Calculated properties

Formula  Space group  System  Method  Remark  Result
Hf2Si  I4/mcm, #140  [110] axis strained by +2%, remaining dimensions unchanged  PET-MAD-S 1.6 (machine-learned potential)  without LO-TO splitting  highest Γ-point phonon frequency 318 cm⁻¹
MgPd3Co2  P-3m1, #164  -  rSCAN  -  magnetic moment 0.8 μB/atom
Ca2BaTe3  P-3m1, #164  -  r2SCAN meta-GGA  -  calculated density 4.593 g/cm^3; nearest-neighbor distance averaged over all atoms 3.270 Å; lattice parameter along the a axis 4.670 Å; lattice parameter c 11.49 Å; average distance from the Ba site to its 6 nearest neighbors 3.463 Å
ScHf3N2S2  P3m1, #156  -  HSE06 hybrid DFT  -  DOS near EF (about ±0.2 eV) 0.300 states/eV per atom
InAlB2SbP3  Pmm2, #25  -  r2SCAN meta-GGA  -  V/N 19 Å³/atom
ZrW2B2  I4/mmm, #139  -  SevenNet-0 (machine-learned potential)  -  lowest zone-center optical phonon frequency (negative if imaginary) 69.93 cm⁻¹
Cd2Si2PSbAs2  C2, #5  -  HSE06 hybrid DFT  -  V/N 25 Å³/atom
Ti2Se  P6_3/mmc, #194  -  optB88-vdW  -  lowest zone-center optical phonon frequency (negative if imaginary) 100.7 cm⁻¹
beta-Nb2N  P-31m, #162  -  HSE06 hybrid DFT  -  DOS near EF (about ±0.2 eV) 0.302 states/eV per atom
Si2CN4  Aea2, #41  ε_[100] = -1.2%, uniaxial  HSE06 hybrid DFT  -  calculated band gap Eg 5.8 eV
Ag2CrInO4  C2/m, #12  -  r2SCAN meta-GGA  not the ground state  magnetic moment 0.0 μB/atom
CdI2-type NiO2  -  -  rVV10  doubtful: it relaxed to a cell whose proportions differ from the given one's by over 8%  lowest zone-center optical phonon frequency (negative if imaginary) 471.2 cm⁻¹